α-Al<sub>2</sub>O<sub>3</sub> (surface orientation (0001), no adsorbates), ordered monolayer of the thiol C11H24S (R-SH → RS* + H*, R = undecyl, H* on a surface anion), 5.11 molecules per square nanometre, with 1 in the computational cell
functional: optB88-vdW on rev-vdW-DF2 geometries
remark: this kind of calculation missed its lab check; such changes were mostly too negative
ΔΦ (vacuum level shift, no band bending): 0.53 eV

pristine Cu(100), ordered monolayer of the amine C18H39N (R-NH2 → RNH2*, R = octadecyl), 4.51 molecules per square nanometre, with 2 in the computational cell
functional: rev-vdW-DF2
remark: this kind of calculation missed its lab check; such changes were mostly too negative
work function change upon coating: -2.66 eV

bare anatase TiO<sub>2</sub>(101) slab, ordered monolayer of the thiol C4H10S (R-SH → RS* + H*, R = butyl, H* on a surface anion), 3.45 molecules per square nanometre, with 2 in the computational cell
functional: BEEF-vdW on rev-vdW-DF2 geometries
remark: this kind of calculation missed its lab check; such changes were mostly too negative; protons moved, so the layer isn't quite the equation's product
ΔΦ (vacuum level shift, no band bending): -1.13 eV

pristine Mo(110), ordered monolayer of the phosphonic acid C11H25O3P (R-PO(OH)2 → RPO3H* + ½ H2, R = undecyl), 4.77 molecules per square nanometre, with 1 in the computational cell
functional: optB88-vdW on rev-vdW-DF2 geometries
remark: this kind of calculation missed its lab check; such changes were mostly too negative; noisy by about 0.05 eV
work function change upon coating: -2.66 eV